{"formula": "gaseous tris(tert-butoxo)bismuth (Bi(OtBu)3)", "case": "Bi atom (bonded to 3 O), isolated molecule", "xc": "PBEsol ΔSCF on r2SCAN+rVV10 geometries", "remark": "its lab check passed, but lacked some of these elements; its calibration, in a metal, may not carry over", "Bi 4f7/2 XPS binding energy on the vacuum scale with single-line experimental calibration [eV]": 164.48}
{"formula": "Zn lattice-matched in-plane to an V(110) substrate", "case": "3 monolayers", "xc": "r2SCAN+rVV10", "remark": "the slab's magnetism may be an artefact", "electronic work function (EWF) [eV]": 4.51, "shortest interfacial bond length to substrate V [Å]": 2.63, "Bader charge q per atom, first atomic layer [e]": -0.24, "magnitude of the Hirshfeld spin population N↑ − N↓ per atom in the top layer [μB]": 0.00}